crystal & space group & case & functional & remark & total magnetic moment per atom [μ_B/atom] & observed \\
\hline
FeIn$_2$ & Fmmm & in the unit cell of FeSn$_2$ & r2SCAN & - & 0.00 & - \\
VPb2Br6 & C2/m & - & rVV10 & - & 0.33 & - \\
Cu$_3$UO$_4$ & I4/mmm & - & r2SCAN+SOC & - & 0.12 & - \\
Hg$_2$MnZnS$_2$Se$_2$ & P1 & +3% biaxial strain in (001), no Poisson relaxation & LDA & - & 0.00 & - \\
TlCoCl$_3$ & P6$_3$/mmc & - & LDA+U & - & 0.60 & - \\
Gd$_2$La$_2$ON$_3$ & Pm & - & r2SCAN & - & 1.76 & - \\
TlErTe$_2$ & R$\bar{3}$m & - & r2SCAN & not the ground state; doubtful: the cell isn't fully relaxed & 0.73 & - \\
PtMn & P4/mmm & -1.6% uniaxial strain along [001] & MVS & - & 0.00 & - \\
TbMn$_2$Si$_2$ & I4/mmm & - & PBEsol+SOC & not the ground state & 1.87 & saturation moment per atom 1.12 μB (ThCr2Si2 type, powder, 4.2 K, at 20 kOe, Faraday method) \\
MgMnSi & P4/nmm & - & HSEsol & not the ground state & 1.13 & - \\
MnCo$_2$In & Fm$\bar{3}$m & - & r2SCAN & doubtful: the cells may be in different spin or electronic states, so their differences needn't come from the stated change & 1.44 & - \\
LiFeTi$_2$O$_6$ & R3 & - & Hartree-Fock & not the ground state & 0.50 & - \\
ZrVS$_4$ & P2/m & - & HSE06+D3(BJ) & - & 0.17 & - \\
V2TiS5Te & P3m1 & - & r2SCAN+rVV10 & - & 0.22 & - \\
PdNi2Al & P4/mmm & - & HISS & doubtful: the cell isn't fully relaxed & 0.34 & - \\
Na$_2$Rh & Fm$\bar{3}$m & - & PBEsol & - & 0.25 & - \\